DFT results

formula & symmetry & case & method & average volume per atom [A^3/atom] \\
\hline
FeCoPt2Ni2 & P-6m2 & at 6 GPa & SevenNet-l3i5 (machine-learned potential) & 12.4 \\